{"compound": "In3GaSe3S", "system": "Cd substituting for Ga (next to 1 In, 1 S and 2 Se) in a sheet, 1 in 4", "method": "DFT (PBEsol)", "total spin moment ms of the cell [μ_B]": 1, "largest local magnetic moment (spin contribution) [μ_B]": 0.101}
{"compound": "Cd5PbS3Se3", "space_group": "Cm", "system": "neutral Li interstitial (Li_i), supercell size: 36 atoms", "method": "DFT (PBEsol)", "remark": "doubtful", "total spin moment ms of the cell [μ_B]": 0.237, "largest local magnetic moment (spin contribution) [μ_B]": 0.028}
{"compound": "S2Se4Zr3", "space_group": "P3m1", "system": "substitutional Sb impurity at the Se site (Sb_Se) (site 4 of 4), 1 of 16 replaced", "method": "rVV10", "remark": "doubtful: the moment doesn't fit the electron count, so bands are partly filled on this k-mesh", "total spin moment ms of the cell [μ_B]": 0.556, "largest local magnetic moment (spin contribution) [μ_B]": 0.168}
{"compound": "Ba2LaO6Ta", "space_group": "R-3", "system": "substitutional Eu impurity at the La site (Eu_La), 1 of 4 replaced", "method": "PBEsol+SOC", "total spin moment ms of the cell [μ_B]": 5.959, "largest local magnetic moment (spin contribution) [μ_B]": 5.949, "maximum on-site orbital magnetic moment (absolute value) [μ_B]": 1.293}
{"compound": "vacancy-ordered double perovskite Br6K2Ru", "system": "substitutional S impurity at the Br site (S_Br), 1 of 24 replaced", "method": "HSE06 hybrid DFT", "total spin moment ms of the cell [μ_B]": 7, "largest local magnetic moment (spin contribution) [μ_B]": 1.645}
{"compound": "Cs4O4Ru", "space_group": "I4/m", "system": "substitutional N impurity at the O site (N_O), 1 of 16 replaced", "method": "r2SCAN meta-GGA", "remark": "not the ground state", "total spin moment ms of the cell [μ_B]": 7, "largest local magnetic moment (spin contribution) [μ_B]": 1.152}
{"compound": "Ba2CN2BrI", "space_group": "Cm", "system": "neutral N-on-Br antisite, 28-atom cell", "method": "DFT-LDA", "total spin moment ms of the cell [μ_B]": 2.001}
{"compound": "Ga2O5Si", "space_group": "Cmcm", "system": "substitutional Ni impurity at the Ga site (Ni_Ga), doped with 12.5% nickel", "method": "r2SCAN+rVV10", "total spin moment ms of the cell [μ_B]": 1, "largest local magnetic moment (spin contribution) [μ_B]": 0.851}
{"compound": "Li2O", "space_group": "P42/mnm", "system": "substitutional P impurity at the O site (P_O), 1 of 8 replaced", "method": "r2SCAN meta-GGA", "total spin moment ms of the cell [μ_B]": 1, "largest local magnetic moment (spin contribution) [μ_B]": 0.433}
{"compound": "O6UV2", "space_group": "P-31m", "system": "substitutional In impurity at the vanadium site (In_V), 1 of 6 replaced", "method": "DFT (PBEsol)", "total spin moment ms of the cell [μ_B]": 10, "largest local magnetic moment (spin contribution) [μ_B]": 1.055}
{"compound": "HfO4Si", "space_group": "I41/amd", "system": "substitutional Ir impurity at the Hf site (Ir_Hf), 1 of 8 replaced", "method": "TASK", "total spin moment ms of the cell [μ_B]": 0.996, "largest local magnetic moment (spin contribution) [μ_B]": 0.702}
{"compound": "AlCu7Y2", "space_group": "P-4m2", "system": "substitutional Fe impurity at the Cu site (Fe_Cu) (site 2 of 5), 1 of 28 replaced", "method": "DFT (PBEsol)", "remark": "doubtful", "total spin moment ms of the cell [μ_B]": 2.03}
{"compound": "4H-Ge", "system": "substitutional W atom (W_Ge) (site 2 of 2), 1 of 32 replaced", "method": "r2SCAN meta-GGA", "total spin moment ms of the cell [μ_B]": 2, "largest local magnetic moment (spin contribution) [μ_B]": 1.297}
{"compound": "CaLiSb", "space_group": "Pnma", "system": "substitutional Ni impurity at the Li site (Ni_Li), 1 of 8 replaced", "method": "DFT (PBEsol)", "remark": "doubtful", "total spin moment ms of the cell [μ_B]": 0.256, "largest local magnetic moment (spin contribution) [μ_B]": 0.115}
{"compound": "GeLa2MgO6", "space_group": "R-3", "system": "substitutional Mo impurity at the Mg site (Mo_Mg), 1 of 4 replaced", "method": "r2SCAN meta-GGA", "total spin moment ms of the cell [μ_B]": 2, "largest local magnetic moment (spin contribution) [μ_B]": 1.259}
{"compound": "Cu3F4H2O2", "space_group": "P21/c", "system": "neutral vacant Cu site (Va_Cu) (site 2 of 2), supercell size: 44 atoms", "method": "revM11", "remark": "not the ground state", "total spin moment ms of the cell [μ_B]": 11, "largest local magnetic moment (spin contribution) [μ_B]": 1.117}
{"compound": "AgInMg2S4", "space_group": "I-42m", "system": "substitutional Bi impurity at the S site (Bi_S), doped with 5% bismuth", "method": "r2SCAN+D4", "total spin moment ms of the cell [μ_B]": 1, "largest local magnetic moment (spin contribution) [μ_B]": 0.308}
{"compound": "MgS2SeZn2", "space_group": "P3m1", "system": "substitutional Cl impurity at the S site (Cl_S) (site 4 of 4), 1 of 16 replaced", "method": "r2SCAN+rVV10", "remark": "doubtful", "total spin moment ms of the cell [μ_B]": 0.243, "largest local magnetic moment (spin contribution) [μ_B]": 0.010}
{"compound": "Cs2LuAgCl6", "space_group": "Fm-3m", "system": "neutral Lu vacancy, 40-atom cell", "method": "optB88-vdW", "remark": "doubtful: the moment doesn't fit the electron count, so bands are partly filled on this k-mesh", "total spin moment ms of the cell [μ_B]": 0.789, "largest local magnetic moment (spin contribution) [μ_B]": 0.094}
{"compound": "M-O4TaY", "system": "substitutional Ir impurity at the Ta site (Ir_Ta), 1 of 4 replaced", "method": "r2SCAN+rVV10", "total spin moment ms of the cell [μ_B]": 2, "largest local magnetic moment (spin contribution) [μ_B]": 0.899}
{"compound": "LiBH4", "space_group": "Ama2", "system": "Zn substituting for B, 1 in 8", "method": "DFT (PBEsol)", "total spin moment ms of the cell [μ_B]": 1, "largest local magnetic moment (spin contribution) [μ_B]": 0.152}
{"compound": "palmierite-type Ba3Nb2O8", "system": "substitutional Lu impurity at the Ba site (Lu_Ba) (6-fold site), 1 of 12 replaced", "method": "r2SCAN meta-GGA", "remark": "doubtful", "total spin moment ms of the cell [μ_B]": 0.455, "largest local magnetic moment (spin contribution) [μ_B]": 0.018}
{"compound": "Al2Ga6S3Se5", "space_group": "P3m1", "system": "substitutional P impurity at the S site (P_S) (site 2 of 3), 1 of 9 replaced", "method": "vdW-DF", "total spin moment ms of the cell [μ_B]": 1, "largest local magnetic moment (spin contribution) [μ_B]": 0.456}
{"compound": "α-O8V2Zn3", "system": "substitutional In impurity at the Zn site (In_Zn) (site 1 of 2), 1 of 6 replaced", "method": "DFT (PBEsol)", "total spin moment ms of the cell [μ_B]": 0.997, "largest local magnetic moment (spin contribution) [μ_B]": 0.255}